r2SCAN meta-GGA predicts that a Cd dopant on an Ag site in intermetallic CoNiAgCu (space group #25) (on 1 of 8 sublattice sites) has a substitution energy of -0.37 eV. r2SCAN meta-GGA predicts that a Zn dopant on a Pd site (site 5 of 5) in intermetallic MnPd12Au3 (space group #123) (on 1 of 24 sublattice sites) has a substitution energy of -1.26 eV. r2SCAN meta-GGA predicts that a F dopant on an O site (4-fold site) in ScRbSe2O6 (space group #186) (on 1 of 24 sublattice sites) has a substitution energy of -0.51 eV. r2SCAN meta-GGA predicts that As substituting for Si in Co2ZrSi2 (space group I4/mmm) (1 in 10) has a substitution energy of 0.54 eV. r2SCAN meta-GGA predicts that a Na dopant on a Li site in KLiCu2Br4 (potassium lithium copper bromide) (space group #23) (on 1 of 4 sublattice sites) has a substitution energy of 0.11 eV. DFT (PBEsol) predicts that a B dopant on an Al site (site 3 of 4) in Al4In3P6As (space group #8) (on 1 of 12 sublattice sites) has a substitution energy of 1.84 eV. SevenNet-0 (machine-learned potential) gives a Cs dopant on a Rb site in RbBS3 (space group #14) (on 1 of 8 sublattice sites) a substitution energy of -0.13 eV. r2SCAN meta-GGA gives a Cl dopant on a C site in InMo4GeC2 (space group #187) (on 1 of 8 sublattice sites) a substitution energy of 2.52 eV. PET-OMat-S (machine-learned potential) predicts that a Tl dopant on a Si site in cubic BaSi2 (on 1 of 32 sublattice sites) has a substitution energy of 0.51 eV. PET-MAD-S 1.6 (machine-learned potential) predicts that Cl substituting for S (site 2 of 3) in TaSnS3Se (space group P3m1) (1 in 12) (remark: doubtful: it includes the strain energy of another functional's geometry) has a substitution energy of -0.28 eV. r2SCAN meta-GGA gives a Pb dopant on an In site (site 4 of 4) in In2SiO5 (space group #2) (on 1 of 8 sublattice sites) a substitution energy of 2.92 eV. DFT-LDA gives a Mn dopant on a Fe site in FeCo2AlC (iron cobalt aluminum carbide) (space group #10) (on 1 of 6 sublattice sites) (remark: doubtful: it includes the strain energy of another functional's geometry) a substitution energy of 0.16 eV. HSE06 hybrid DFT gives a Nb dopant on a Hf site (site 1 of 3) in ScHf5C6 (scandium hafnium carbide) (space group #12) (on 1 of 20 sublattice sites) (remark: doubtful: it includes the strain energy of another functional's geometry) a substitution energy of -0.17 eV. r2SCAN meta-GGA gives a Cu dopant on a Zn site (site 6 of 6) in Zn3CdS2Te2 (space group #8) (on 1 of 12 sublattice sites) a substitution energy of 1.18 eV. BLYP gives a N dopant on a S site (site 5 of 5) in Cd8S5Te3 (space group #8) (on 1 of 10 sublattice sites) (remark: doubtful: it includes the strain energy of another functional's geometry) a substitution energy of 3.26 eV. PET-OMat-S (machine-learned potential) gives Lu substituting for Ti in geikielite (MgTiO3) (space group R-3) (1 in 8) a substitution energy of 1.02 eV. SevenNet-0 (machine-learned potential) gives a Zn dopant on a Si site (site 2 of 3) in La2VPt3Si4 (lanthanum vanadium platinum silicide) (space group #115) (on 1 of 16 sublattice sites) a substitution energy of 0.40 eV. HSE06 hybrid DFT predicts that a Li dopant on a Mg site in intermetallic Mg2AuAg (space group #225) (on 1 of 16 sublattice sites) (remark: doubtful: it includes the strain energy of another functional's geometry) has a substitution energy of 0.09 eV. SevenNet-l3i5 (machine-learned potential) gives a Ti dopant on a Lu site in Al5Lu3O12 garnet (on 1 of 12 sublattice sites) a substitution energy of 3.18 eV. r2SCAN meta-GGA predicts that a W dopant on a Mo site (4-fold site) in MoRuCoSi3 (molybdenum ruthenium cobalt silicide) (space group #160) (on 1 of 6 sublattice sites) has a substitution energy of 0.33 eV. DFT (PBEsol) gives a vanadium dopant on a Ru site in WC-type RuB (on 1 of 18 sublattice sites) a substitution energy of 0.66 eV. HSE06 hybrid DFT predicts that Cu substituting for Ni in ZrNiSi2 (space group Cmcm) (1 in 8) has a substitution energy of 1.70 eV. r2SCAN meta-GGA predicts that a C dopant on an O site (site 3 of 4) in NbVO5 (niobium vanadium oxide) (space group #62) (on 1 of 20 sublattice sites) has a substitution energy of 7.75 eV. HSE06 hybrid DFT gives Ta substituting for W in SrWGaO5 (space group C2/c) (1 in 4) (remark: doubtful: it includes the strain energy of another functional's geometry) a substitution energy of -3.88 eV. r2SCAN+SOC predicts that a Te dopant on a P site in In3AgP2Se2 (space group #115) (on 1 of 8 sublattice sites) (remark: doubtful: it includes the strain energy of another functional's geometry) has a substitution energy of 0.87 eV. HSE06 hybrid DFT predicts that a Na dopant on a Li site in layered RhLiO2 (on 1 of 13 sublattice sites) (remark: doubtful: it includes the strain energy of another functional's geometry) has a substitution energy of 0.67 eV. DFT-LDA predicts that a Ni dopant on a Co site in UCo2Ge2 (uranium cobalt germanide) (space group #139) (on 1 of 10 sublattice sites) (remark: doubtful: it includes the strain energy of another functional's geometry) has a substitution energy of -0.03 eV. DFT-LDA gives a Ga dopant on a Sn site in Sn2Zn2PSb3 (space group #5) (on 1 of 8 sublattice sites) (remark: doubtful: it includes the strain energy of another functional's geometry) a substitution energy of -0.20 eV. HSE06 hybrid DFT gives a S dopant on an O site (site 3 of 3) in Y3BiO3 (yttrium bismuth oxide) (space group #2) (on 1 of 12 sublattice sites) (remark: doubtful: it includes the strain energy of another functional's geometry) a substitution energy of 2.75 eV. DFT (PBEsol) gives a C dopant on a N site in TiYNO2 (space group #24) (on 1 of 8 sublattice sites) a substitution energy of 4.43 eV. HSE06 hybrid DFT gives an As dopant on a S site (site 1 of 2) in SnPbSSe (space group #8) (on 1 of 9 sublattice sites) (remark: doubtful) a substitution energy of 1.28 eV. r2SCAN meta-GGA predicts that a Bi dopant on a Ge site (9-fold site) in ScNi6Ge4 (scandium nickel germanide) (space group #187) (on 1 of 12 sublattice sites) has a substitution energy of 2.43 eV.